DFT results

ordered AlAs$_{0.75}$Sb$_{0.25}$ [P-4m2]
functional: PBEsol
elastic constant C13: 50.57 GPa
elastic constant C33: 98.50 GPa
elastic constant C44: 45.94 GPa
Poisson's ratio (Hill average): 0.272
Vickers hardness (empirical estimate): 5.432 GPa
longitudinal speed of sound in a polycrystal: 5.452 km/s

Au$_3$AgPd$_{20}$ [I4/mmm], +1.6% uniaxial strain along [110]
functional: r²SCAN
calculated band gap: 0.0 eV